Calculated properties

We ran DD-PBE0 on HSE06 geometries on N on O's site in rutile SnO2 (P42/mnm) (charge +1, spin 1, about Cs symmetry, nucleus: Sn with 6 O at 2.05 to 2.11 Å, 4.96 Å from the atom with the most spin, mean of 2 alike) (remark: this charge is never the stable one; the isotropic part lacks core polarization) and found that its isotropic ¹¹⁹Sn hyperfine coupling a is 14.7 MHz and its axial ¹¹⁹Sn hyperfine coupling b (A∥ = a + 2b) is -0.83 MHz.